Computed values

Compound	Space group	Case	Method	Formation enthalpy [eV/atom]
IrIn₄I	No. 125	non-spin-polarized	r²SCAN	-0.14